In₃Zr, (100) film, t ≈ 11 Å, outermost In atoms replaced with Pb
functional: WC
work function: 3.84 eV

Mg6Ir2Rh, (0001) film, about 8 Å thick (on the ordered crystal's own axes), with In for the outermost Mg
functional: BLYP
work function: 3.45 eV

Ga₂ZnAuBa (100) (I-4m2, tetragonal), 4.6 Å thick
functional: DFT (r2SCAN)
work function: 3.31 eV

Al₂YbSi₂ (11-20) (P-3m1, trigonal), 8.3 Å thick
functional: DFT (r2SCAN)
work function: 3.73 eV